Crystal; Space group; Case; Method; Remark; Result
the reaction SiH3CH3* → SiH2CH3* + H* on Si-terminated PtSi(011) (axes b < a < c) precovered with 7.6 F per nm²; -; 1.58 nm² cell; RPBE//rev-vdW-DF2; "the layer has a lower arrangement that the search missed; the saddle has no imaginary mode on a rigid slab; the surface itself rearranges; counts from the reactant's rearranged layer; the top may be too high, as its layer is in a higher form than the reactant's; may include a further rebuilding of the surface; it binds differently on the clean surface"; energy of the transition state less that on the clean surface, both relative to the gas 0.43 eV
reaction HCOOH* → COOH* + H* on Mo(110) with 1.1 toluene per nm² preadsorbed; -; 1.75 nm² cell; optB88-vdW//rev-vdW-DF2; not checked against measurements; reaction energy (each species adsorbed separately) -0.40 eV
added O atom at a regular Si-Si bond near the Si4O5N2/Si(001) interface; -; 0.1 Å into the amorphous Si4O5N2 from interface 2; TASK; "one site in one model; one charge is only metastable; the defect moves or rebonds away from this site; the same calculation in HSE06 missed its lab check"; "transition level above valence band of Si (+2/0) -0.74 eV; transition level above valence band of Si (+1/0) -1.34 eV"
theta-Al2O3; C2/m; F on O's site next to F on O's site, charge -1, spin 1/2, on the O site with 3 Al at a mean 1.83 Å and the O site with 3 Al at a mean 1.79 Å, about C1 symmetry, nucleus: Al with 3 O at 1.79 to 1.85 Å and 1 Al at 2.46 Å, 2.46 Å from the atom with the most spin; DD-PBE0 on HSE06 geometries; -; "quadrupole coupling eQVzz/h of ²⁷Al 13.1 MHz; net spin on the atom (in its Voronoi cell) 0.157 electrons"
MgO (magnesia); -; Li atom occupying a Mg lattice site neighboring a N atom occupying an O lattice site (Li_Mg–N_O), charge 0, spin 1, about C2v symmetry, nucleus: O with 6 Mg at 2.09 to 2.11 Å, 3.01 Å from the atom with the most spin, mean of 2 alike; r2SCAN on HSE06 geometries; in a test radical the isotropic part was over 25% off the all-electron value; "isotropic ¹⁷O hyperfine coupling a 1.68 MHz; axial ¹⁷O hyperfine coupling b (A∥ = a + 2b) -0.09 MHz"
h-boron nitride; P63/mmc, no. 194; Mg atom occupying a B lattice site neighboring a N-on-B antisite defect (Mg_B–N_B), at the measured lattice, charge +1, C1 symmetry; r²SCAN; -; "bond length N-N (the shortest at the defect) 1.273 Å; net spin moment 0 μB"
ordered Hf0.5Zr0.5O2; Pc, no. 7; La atom occupying a Hf lattice site neighboring a vacant O site (La_Hf–Vac_O), polar orthorhombic phase, Hf and Zr in alternate (001) planes, charge +2, spin 1/2, on the O site with 2 Hf and 1 Zr at a mean 2.11 Å, about C1 symmetry, nucleus: Zr with 7 O at 2.03 to 2.28 Å, 2.28 Å from the atom with the most spin; DD-PBE0 on HSE06 geometries; the defect's images may have set the spin's place; "quadrupole coupling eQVzz/h of ⁹¹Zr -34.9 MHz; net spin on the atom (in its Voronoi cell) -0.005 electrons"
In-Ga-Zn oxide (amorphous, 1:4:1 metal atomic ratio); -; "O atom (neighbours Ga at 1.88 Å (which has 4 O), Ga at 1.90 Å (4 O), Ga at 1.95 Å (2 O); 3.16 Å from the defect) at an O vacancy holding one H (charge -1; as H on metal; the missing O was bonded to 3 Ga; nearest metals Ga at 1.5 Å, Ga at 2.1 Å, Ga at 2.4 Å, Ga at 3.7 Å and Ga at 3.8 Å)"; LAK ΔSCF on r2SCAN geometries; "not checked against measurements; a learned potential made the glass; metals trap two of the electrons, and in HSE06 such forms are almost never as stable as charge +1; without the cell's charged background, about 0.2 eV higher per unit of positive charge"; core-level O 1s binding-energy shift (relative to its element's mean in the defect-free film) 0.12 eV
SiH3Cl* → SiH2Cl* + H* on Si-terminated RhSi(011) (MnP type, b < a < c) with 8.8 Cl nm⁻² preadsorbed; -; 1.58 nm² cell; harmonic transition-state theory on optB88-vdW//rev-vdW-DF2; the same calculation in rev-vdW-DF2 missed its lab check on clean surfaces' barriers; "log10 of the forward rate constant in s⁻¹ (200 °C) 4.0; log10 of the forward rate constant in s⁻¹ (300 °C) 5.2; log10 of the forward rate constant in s⁻¹ (400 °C) 6.1; log10 of the reaction probability per collision from the gas (300 °C, if the layer doesn't block it) -7.2"
Co at the grain boundary of a Σ3 (112)[1-10] symmetric tilt bicrystal of fcc Rh; -; substituting for Rh, 5.65 solute atoms per nm²; r2SCAN + Landauer transport; "this method missed its lab check on pure metals' clean boundaries; the functionals differ widely on the added resistance; what a magnetic solute adds depends strongly on the functional; may not be converged"; "specific resistance added to the clean boundary's 0.113 fΩ m²; specific resistance 0.481 fΩ m²; mean electron reflection probability 52.7 %; Landauer conductance per area 1.096 ×10¹⁵ S/m²"
amorphous ternary oxide containing indium and gallium in a mole ratio of 1 to 5; -; "Ga atom (bonded to 5 O; 3.94 Å from the defect) at an O vacancy holding one H (charge -1; as H on metal; the missing O was bonded to 1 In and 2 Ga; nearest metals Ga at 1.3 Å, Ga at 2.0 Å, In at 2.2 Å, Ga at 3.5 Å and Ga at 3.6 Å)"; LAK on r2SCAN geometries; "such values missed their lab check; a learned potential made the glass; metals trap two of the electrons, and in HSE06 such forms are almost never as stable as charge +1"; quadrupole coupling C_Q of ⁷¹Ga 21.6 MHz
the gas-phase abstraction Ni(tmeda)Cl2 + Cl → Ni(CH3N(CH2)CH2CH2N(CH3)CH3)Cl2 + HCl; -; tmeda: tetramethylethylenediamine; ωB97X-D3(BJ); -; "Cl-H distance (new bond in the second product) 1.28 Å; Cl-H Mayer bond order (new bond in the second product) 0.99; Hirshfeld charge on the Cl in the second product -0.13 e"
interstitial H in amorphous In-Si-O with an In/Si atomic ratio of 5/1; -; Fermi level at the conduction band minimum, against ½H2; r²SCAN; "a learned potential made the glass; the activation energy is too high, to judge by measurements on In-Ga-Zn oxides"; standard deviation over samples of the lowest formation energy plus long-range migration barrier (charge +1) 0.13 eV
CF3C(O)2CHC(CF3)O* → CF3C(O)2CC(CF3)O* + H* on Ir(100); -; -; rev-vdW-DF2; not checked against measurements; reaction energy (each species adsorbed separately) -0.19 eV
the reaction HfCp(NH)Cl3* → HfCp(NH)Cl2* + Cl* on Hf/N-terminated HfN(100); -; -; rev-vdW-DF2; "this method missed its lab check; the saddle has no imaginary mode on a rigid slab"; activation barrier from the adsorbed reactant 0.59 eV
monoclinic P21/c Hf0.5Zr0.5O2 co-doped with Mg (6.25%) and W (6.25%) on the cation sublattice; -; stress-free, one quasi-random Hf14Zr14Mg2W2O64 cell; r²SCAN; not checked against measurements; energy relative to the polar Pca21 phase -48.6 meV per formula unit
wurtzite GaN; P63mc; interstitial Ir, charge -1, atom: Ga with 2 N at 1.86 to 1.90 Å and 1 Ir at 2.19 Å, 2.2 Å from the defect; HSE06 ΔSCF on r2SCAN geometries; such values missed their lab check, which had only other elements; core-level Ga 2p binding-energy shift (relative to the perfect crystal) -0.43 eV
ZnSnO3 with an amorphous structure; -; one H2O molecule, at one cell's lowest site, centred 1.4 Å from the nearest atom of the undisturbed glass, closest contact H to O 1.35 Å; r2SCAN on r2SCAN+rVV10 geometries; "not checked against measurements; a learned potential made the glass; bonds of the glass change; for the intact gas, which may also react with the glass; the energy may include a settling of the glass"; solution energy (from the free gas, negative if bound) -0.24 eV
an S vacancy with added F near the interface of amorphous HfO2 on monolayer WS2; -; 1.5 Å into the monolayer WS2 from interface 1; HSE06+D3(BJ); one site in one model; "net spin moment (charge state +1) 0.00 μB; length of the F atom's shortest bond, to W (charge state +1) 2.201 Å; intrinsic atomic orbital (IAO) charge of the F atom (charge state +1) -0.47 e"
AlAs (aluminum arsenide); -; migration of the Ag interstitial, path: the lowest for long-range travel, charge +1; r²SCAN; "a rival form or path lies close; not checked against measurements"; "migration barrier at a hydrostatic volume change of -1.5% 0.323 eV; migration barrier at a hydrostatic volume change of +1.5% 0.260 eV; migration barrier at -2% biaxial strain in the (001) plane in the most favourable orientation 0.341 eV; migration barrier at +2% biaxial strain in the (001) plane in the most favourable orientation 0.256 eV; migration barrier at -1% strain under uniaxial stress along [110] in the most favourable orientation 0.290 eV; migration barrier at +1% strain under uniaxial stress along [110] in the most favourable orientation 0.270 eV"
rearranged form of bare β-Si3N4(0001); -; one impact of a neutral 25 eV Ar atom, incident along the normal, on a line that passes 1.78 Å from N 0.8 Å below the top and 0.46 Å from Si 1.9 Å below the top, slab at 0 K, depths below the host's highest atom, negative above it; r2SCAN molecular dynamics; one trajectory, not a mean; "gain in potential energy (at 1.2 fs) -0.03 eV; gain in potential energy (at 7.1 fs) 0.11 eV; gain in potential energy (at 13.1 fs) 1.02 eV; gain in potential energy (at 19.2 fs) 4.14 eV; gain in potential energy (at 26.4 fs) 12.57 eV; gain in potential energy (at 28.3 fs) 14.28 eV"
In-Ga-Zn oxide (amorphous, 1:1:2 metal atomic ratio); -; O atom (bonded to 1 Ga and 2 Zn at 1.82 to 1.97 Å), defect-free, quenched sample 8; r2SCAN with semicore states; "such values missed their lab check; a learned potential made the glass; the sign means little, as η is near 1"; quadrupole coupling C_Q of ¹⁷O 4.42 MHz
In-Ga-Zn oxide (amorphous, 1:2:1 metal atomic ratio); -; "Zn atom (bonded to 4 O and 1 H; to 4 O without the defect; 1.90 Å from the defect) at an O vacancy holding two H (charge +2; as one H on metal and a hydroxyl; the missing O was bonded to 2 Ga and 1 Zn; nearest metals Ga at 1.7 Å, Zn at 2.1 Å, Ga at 2.9 Å, Ga at 3.1 Å and Zn at 3.3 Å)"; HSE06 on r2SCAN geometries; "such values missed their lab check; a learned potential made the glass; includes a lasting rearrangement of the glass"; quadrupole coupling C_Q of ⁶⁷Zn -24.1 MHz
rutile stannic oxide; P42/mnm, no. 136; Al atom occupying a Sn lattice site (Al_Sn), net spin 1 μB at charge 0 and 0 μB at charge -1; DD-r2SCAN; -; "transition level above valence band (0/-1) 1.42 eV; transition level below conduction band (0/-1) 2.56 eV"
Ti–N bond-breaking step in wet etching of surface-oxidized titanium nitride by aqueous H2O2 (Ti(OH)3-NHTi(OH)3 cluster, no O–O scission); -; 3 further explicit waters, etchant at 1 mol/L, a path on which the metal first binds the new group; ωB97M-V/C-PCM//B3LYP-D4; "this method missed its lab check; includes the metal's uptake of water; the metal may hold too few waters; forms with a further bridge, which can be much lower, were left out"; "Gibbs energy of the fourth transition state relative to the separated reactants (Ti-N breaks and H transfer, 25 °C) -50.1 kJ/mol; Gibbs energy of the product complex relative to the separated reactants (25 °C) -133.6 kJ/mol"
reaction Ru(chd)(CO)3* → Ru(CO)3* + chd* on Ru(0001) precovered with 3.8 CO per nm²; -; 1.59 nm² cell, chd: 1,3-cyclohexadiene; RPBE//rev-vdW-DF2; "only an estimate, as no saddle converged; the clean surface's value is doubtful"; energy of the transition state less that on the clean surface, both relative to the gas 0.77 eV
the reactant complex of the gas-phase protolysis Nb(CH3)3Cl2 + N2H4 → Nb(NH2NH)(CH3)3Cl + HCl; -; singlet; ωB97X-D3(BJ); -; "entropy at 298 K and 1 bar relative to the separated reactants -194.0 J/(mol K); total Hirshfeld charge on the first reactant's atoms -0.38 e"
α-cristobalite SiO2(101) with 4.9 single silanols per nm²; -; "reaction Zr-O-H* + Zr(NMe2)4 → Zr-O-Zr(NMe2)3* + HNMe2 (next cycle's ligand exchange; following O-H* + ZrCl4 → O-ZrCl3* + HCl and then O-ZrCl3* + H2O → O-ZrCl2(OH)* + HCl and then O-ZrCl2(OH)* + H2O → O-ZrCl(OH)2* + HCl and then O-ZrCl(OH)2* + H2O → O-Zr(OH)3* + HCl; the grafted Zr is bonded to one O and one OH of the surface), 1.63 nm² cell"; rev-vdW-DF2//r2SCAN+rVV10; not checked against measurements; "adsorption energy before reaction (negative if bound) -1.84 eV; reaction energy (from the separated reactants to the separated products) -1.44 eV; reaction energy (from the separated reactants to the separated products, at the best site found) -1.64 eV; reaction energy (from the separated reactants to the adsorbed products, before desorption) -2.72 eV; desorption energy of the gaseous product 1.28 eV"
MoP (molybdenum phosphide); P-6m2, no. 187; C at an interstitial site (C_i), under 1 bar each of CH4 and H2, if no compound forms; r²SCAN; not checked against measurements; "log10 of the solubility in C atoms per host atom (100 °C) -60.6; log10 of the solubility in C atoms per host atom (400 °C) -31.2; log10 of the solubility in C atoms per host atom (800 °C) -17.4"
In-Ga-Zn oxide (amorphous, 2:3:1 metal atomic ratio); -; "In atom (neighbours O at 2.11, 2.12, 2.17, 2.27 and 2.30 Å; H at 1.98 Å; nearest metal In at 3.18 Å; 1.97 Å from the defect) at an O vacancy holding one H (charge +1; as H on metal; the missing O was bonded to 3 In; nearest metals In at 2.0 Å, In at 2.1 Å, In at 2.4 Å, Ga at 3.1 Å and Zn at 3.3 Å)"; HSE06 on r2SCAN geometries; "such values missed their lab check, which had only other elements; a learned potential made the glass"; "quadrupole coupling C_Q of ¹¹⁵In -218 MHz; field-gradient asymmetry η 0.67"
monoclinic ZrO2; P21/c; Mg on Zr's site next to Ta on Zr's site, charge 0, spin 1/2, about C1 symmetry, nucleus: O with 1 Mg at 2.18 Å and 2 Zr at 2.20 to 2.26 Å, with the most spin; DD-PBE0 on HSE06 geometries; this charge is never the stable one; "isotropic ¹⁷O hyperfine coupling a -40.5 MHz; axial ¹⁷O hyperfine coupling b (A∥ = a + 2b) -125 MHz; quadrupole coupling eQVzz/h of ¹⁷O -14.8 MHz; net spin on the atom (in its Voronoi cell) 0.856 electrons"
clean amorphous InGaZnO4 surface; -; etch step COF2(g) → COF (on 1 Ga and 1 O) + F (on 2 Zn), with the surface's O-Ga and In-O formed (COF2 breaking its C-F bond), 1.16 nm² cell; r2SCAN+rVV10; "one patch of a glass that a learned potential made; the adsorbed state is a chemically bound adduct; the path starts from an adduct"; zero-point correction to the adsorption energy before reaction 0.08 eV